Calculated properties

[ωB97X-D3(BJ)] gaseous NbCl5(thf)⁻, doublet, anion of: pentachloro(tetrahydrofuran)niobium: highest Hirshfeld spin population on one Cl atom = 0.07, Hirshfeld spin population on the tetrahydrofuran ligand = 0.02